Hg2Sn2Bi3As (C2, no. 5) was studied in DFT-r2SCAN, where its avg. distance from As to its 4 NNs equals 2.659 Å and its avg. distance from Bi to its 4 NNs equals 2.976 Å.